Y5NiAu4 [P4/mmm] / r2SCAN meta-GGA / volume per atom: 22.3 A^3/atom
TaNiGe [Pnma], (010) slab, 5.6-Å-thick slab / HSE06 hybrid DFT / workfunction: 4.81 eV
SrTaF7 [P21/m] / PET-MAD-S 1.6+D3(BJ) (machine-learned potential) / heat of formation: -3.86 eV/atom
TiPdNiAu [I-4m2], (100) slab, 5.8-Å-thick slab / optB86b-vdW (remark: doubtful: it includes the strain energy of another functional's geometry) / surface energy per unit area: 2.26 J m⁻²
HfSi2 [C2/c], Si-site Sb (Sb_{Si}) (next to 4 Hf and 4 Si), sublattice concentration 1/20 / r2SCAN+D3(BJ)-ATM+SOC (remark: doubtful: it includes the strain energy of another functional's geometry) / substitution energy: 1.15 eV
HfSb2 [I4/mcm], (101) slab, 9.0-Å-thick slab / optPBE-vdW / N(E) within ~0.2 eV of E_F: 0.403 states/eV per atom
FePd2Ni5 [I4/mmm] / r2SCAN meta-GGA / N(E) within ~0.2 eV of E_F: 0.692 states/eV per atom / spin polarization near the Fermi level: -54.60 % / Hill shear modulus: 88.70 GPa / Young's modulus (Voigt–Reuss–Hill average): 232.2 GPa / C11: 285.5 GPa / C12: 165.1 GPa
EuRh2Ge2 [I4/mmm], (100) slab, 6.2-Å-thick slab / HSE06 hybrid DFT / total magnetic moment per atom: 1.37 μB per atom
Sc5SbTe5 [P-1], neutral Te monovacancy (V_{Te}) (site 3 of 3), 33-atom simulation cell, with respect to the elemental phases / DFT-LDA (remark: doubtful: it includes the strain energy of another functional's geometry) / formation energy E_f: 4.05 eV
BaAg2Sn3 [P6/mmm], neutral Ag monovacancy (V_{Ag}), 36-atom simulation cell, with respect to the elemental phases / GGA-PBEsol / formation energy E_f: 0.02 eV
In2PAs [Pmn21], (010) slab, 17.0-Å-thick slab / PET-MAD-S 1.6 (machine-learned potential) / surface energy per unit area: 0.59 J m⁻²
Ga5AlN5P [Cm], neutral N monovacancy (V_{N}) (site 3 of 5), 36-atom simulation cell, with respect to the elemental phases / DFT-LDA (remark: doubtful: it includes the strain energy of another functional's geometry) / formation energy E_f: 2.90 eV
BaLaTe2 [R3m], neutral Ba monovacancy (V_{Ba}), 28 atoms/cell / r2SCAN meta-GGA / N(E) within ~0.4 eV of E_F: 0.529 states/eV per atom
SnZnSe2 [P63mc], sheet, 3 layers / r2SCAN+D3(BJ) / avg. NN distance r_NN: 2.546 Å / thickness d from the bottommost to the topmost atom: 20.97 Å / mean interlayer d-spacing: 8.058 Å
Nb2Cr [I4/mmm], neutral O interstitial (O_{i}), 27 atoms/cell / r2SCAN meta-GGA / largest displacement magnitude among host-lattice atoms: 0.160 Å
CaMnF6 [C2/m], (100) slab, 3.9-Å-thick slab / optPBE-vdW / EA: 5.80 eV